First-principles data

formula & system & functional & remark & result \\
\hline
Pca2_1 HfO$_{2}$:(La,Ge) with 12.5% La and 6.25% Ge on the cation sublattice and 3.12% charge-compensating V_O on the O sublattice & stress-free, one quasi-random Hf26La4Ge2O62 cell & DFT-PBEsol & the polar phase is strongly distorted & mean static k value at fixed strain 25.6; static dielectric constant along the long a axis at fixed strain 20.7; ε$_{b}$ at fixed strain (static) 27.6; ε$_{33}$^S (static, polar axis c) 28.6 \\
the reaction SiH2OH* → SiHOH* + H* on Mo(110) & - & non-spin-polarized r2SCAN+rVV10//rev-vdW-DF2 in VASP & the same calculation in rev-vdW-DF2 missed its lab check; these minima needn't be the lowest & forward barrier height from the neighbouring reactant-side minimum to the transition state 0.088 eV; reverse activation energy relative to the adjacent product-side local minimum 0.373 eV \\